1. amorphous SiO2 with 4.1 OH per nm², band of the O-H stretch of hydrogen-bonded OH bonded to Si (the 3rd highest in wavenumber of 3 such; one mode per cell) at the reacting site before the step O-H* + SiMe3Cl → O-SiMe3* + HCl, 1.5 nm² cell: rev-vdW-DF2 (remark: not checked against measurements; one small patch, and a learned potential made the glass) infrared intensity per cell for polarization perpendicular to the surface 31 km/mol